Q: What does r²SCAN give for the potassium sodium titanium telluride K₂Na₂TiTe₄ (C222) (biaxial ε_∥ = -2%, (100) plane) (remark: without LO-TO splitting)?
A: The maximum zone-center phonon frequency (no LO-TO splitting) is 292 cm⁻¹.

Task: estimate the PET-OMat-S (machine-learned potential) result for the iron aluminum silicide Fe₄Al₃Si (P4/mmm).
Answer: polycrystalline shear modulus in the Voigt-Reuss-Hill approximation 98.49 GPa, isotropic Young's modulus in the Voigt–Reuss–Hill (VRH) scheme 249.7 GPa, elastic modulus C11 264.2 GPa, elastic modulus C12 143.8 GPa, elastic modulus C13 133.4 GPa and elastic modulus C33 261.9 GPa

Q: What does PET-MAD-S 1.6 (machine-learned potential) give for the scandium aluminum nitride ScAl₃N₄ (Amm2) (+2% biaxial (010) strain at constant perpendicular cell length)?
A: The total energy per atom referenced to zero strain is 12.13 meV/atom and the average in-plane stress (σ_xx + σ_yy)/2 (tensile > 0) is 8.191 GPa.

Q: What does SevenNet-l3i5 (machine-learned potential) give for the vanadium nickel silicide VNiSi (Imma)?
A: The polycrystalline shear modulus in the Voigt-Reuss-Hill approximation is 96.60 GPa, the isotropic Young's modulus in the Voigt–Reuss–Hill (VRH) scheme is 255.1 GPa, the ν (Hill average) is 0.320, the polycrystalline longitudinal elastic wave velocity v_l is 7.619 km s⁻¹, the transverse wave speed c_T in a polycrystalline solid is 3.917 km s⁻¹ and the elastic Debye temperature θ_D is 568.7 K.

Task: estimate the PET-OMat-S (machine-learned potential) result for Ta₂RhNiCu₂Al₂ (P4̄m2) (remark: without LO-TO splitting).
Answer: maximum zone-center phonon frequency (no LO-TO splitting) 302 cm⁻¹

In experiments on InP (F-43m), the formation enthalpy is -88.7 kJ/mol (298 K).
Q: What does GGA-PBEsol give for B1 indium phosphide?
A: The E_form is -0.03 eV per atom.

Task: estimate the HSEsol result for the Ir-Rh-Cu compound Ir₂RhCu (I4̄m2) (same cell size and shape as Ir₂RhPt).
Answer: calculated band gap 0.00 eV

Task: estimate the r²SCAN result for ZnHg3S4 (Amm2).
Answer: density 6.484 g/cm^3, average nearest-neighbor distance 2.440 Å, a 4.101 Å, b-axis length 10.19 Å, unit-cell edge length c 9.748 Å and average S-site bond length (4 nearest neighbors) 2.516 Å

Task: estimate the GGA-PBEsol result for the Sc-Ag-Al compound Sc₃Ag₂Al (P3̄m1).
Answer: electronic density of states near the Fermi level (within about 0.2 eV) 0.806 states/eV per atom, polycrystalline shear modulus in the Voigt-Reuss-Hill approximation 33.87 GPa, isotropic Young's modulus in the Voigt–Reuss–Hill (VRH) scheme 90.13 GPa, elastic modulus C11 142.2 GPa, elastic modulus C12 74.14 GPa and elastic modulus C13 50.71 GPa

Task: estimate the r2SCAN+SOC result for Mo2PdSi3 (Amm2) (on the lattice of Mo2GeSi3).
Answer: calculated band gap 0.00 eV

Task: estimate the r2SCAN+rVV10 result for the V-Fe-Al compound V₂Fe₃Al (P4/mmm).
Answer: volume per atom 11.5 Å³ per atom

Task: estimate the DD-RSH-CAM result for CsAu₂Cl₂I (P2₁/m).
Answer: calculated direct band gap 3.119 eV